DFT results

| compound | case | method | result |
|---|---|---|---|
| the third intermediate in the aqueous cleavage of the Si-N bond of Si(OH)3-NHSiF3 (a cluster model of silicon nitride) by HF with H3O⁺ | 3 further explicit waters, etchant at 1 mol/L, its parts already together, associative path; at this point: adduct | ωB97M-V/SMD//B3LYP-D4 | Wiberg index of the scissile Si–N bond to the leaving group 0.36; IAO net charge q(Si) of the central atom 1.93 e; leaving N atom charge (IAO) -0.98 e; Wiberg bond order (WBO) of the new silicon–fluorine bond 0.60 |
| intermediate in the aqueous cleavage of the Si-N bond of Si(CH2SiH3)(OH)2-NHSiH3 (a cluster model of SiCN) by acid hydrolysis with H3O⁺ | 3 further explicit waters, etchant at 1 mol/L, associative path; at this point: adduct | ωB97M-V/SMD//B3LYP-D4 | Wiberg index of the scissile Si–N bond to the leaving group 0.43; IAO net charge q(Si) of the central atom 1.75 e; leaving N atom charge (IAO) -0.93 e |
| third intermediate in the aqueous cleavage of the Si-N bond of Si(NH2)2-NH in the ring Si(NH2)2NH(SiH2NH) (a cluster model of silicon nitride) by water (helped by H3PO4) | 3 further explicit waters, etchant at 1 mol/L, associative path; at this point: adduct | ωB97M-V/SMD//B3LYP-D4 | Wiberg index of the scissile Si–N bond to the leaving group 0.42; IAO net charge q(Si) of the central atom 1.76 e; leaving N atom charge (IAO) -0.96 e; Wiberg bond order (WBO) of the new silicon–oxygen bond 0.75 |
| first transition state in the aqueous cleavage of the Si-N bond of Si(NHSiH3)(OSiH3)(OH)-NHSiH3 (a cluster model of silicon oxynitride) by HF with H3O⁺ | 3 further explicit waters, etchant at 1 mol/L, its parts already together, associative path; at this point: Si-F forms and H transfer | ωB97M-V/SMD//B3LYP-D4 | Wiberg index of the scissile Si–N bond to the leaving group 0.53; IAO net charge q(Si) of the central atom 1.85 e; leaving N atom charge (IAO) -0.94 e; Wiberg bond index (WBI) for the incipient Si–F bond 0.09 |
| second transition state in the aqueous cleavage of the Si-N bond of Si(CH3)(NH2)2-NHSiH3 (a cluster model of SiCN) by acid hydrolysis with H3O⁺ | 3 further explicit waters, etchant at 1 mol/L, associative path; at this point: H transfer | ωB97M-V/SMD//B3LYP-D4 | Wiberg index of the scissile Si–N bond to the leaving group 0.77; IAO net charge q(Si) of the central atom 1.66 e; leaving N atom charge (IAO) -1.17 e |
| the intermediate in the aqueous cleavage of the Si-N bond of SiH(OH)2-NHSiH3 (a cluster model of silicon nitride) by HF with H3O⁺ | 3 further explicit waters, etchant at 1 mol/L, its parts already together, associative path; at this point: adduct | ωB97M-V/SMD//B3LYP-D4 | Wiberg index of the scissile Si–N bond to the leaving group 0.40; IAO net charge q(Si) of the central atom 1.67 e; leaving N atom charge (IAO) -0.94 e; Wiberg bond order (WBO) of the new silicon–fluorine bond 0.52 |
| second intermediate that forms as NH₃ cleaves the Si–N bond of an aqueous Si(NH₂)₃-N(SiH₃)₂ cluster representing silicon nitride | 3 further explicit waters, etchant at 1 mol/L, associative path; at this point: adduct | ωB97M-V/SMD//B3LYP-D4 | Wiberg index of the scissile Si–N bond to the leaving group 0.57; IAO net charge q(Si) of the central atom 1.67 e; leaving N atom charge (IAO) -1.31 e; Wiberg bond order (WBO) of the new silicon–oxygen bond 0.56 |
| first transition state in the aqueous cleavage of the Si-N bond of Si(OH)3-N(SiH3)2 (a cluster model of silicon nitride) by HF with H3O⁺ | 3 further explicit waters, etchant at 1 mol/L, its parts already together, associative path; at this point: Si-F forms and 2 H transfers | ωB97M-V/SMD//B3LYP-D4 | Wiberg index of the scissile Si–N bond to the leaving group 0.51; IAO net charge q(Si) of the central atom 1.88 e; leaving N atom charge (IAO) -1.11 e; Wiberg bond index (WBI) for the incipient Si–F bond 0.17 |